| crystal | symmetry | case | method | total magnetic moment per atom [μ_B/atom] |
|---|---|---|---|---|
| VPtSe4 | No. 12 | on the lattice of MnPtSe4 | rev-vdW-DF2 | 0.21 |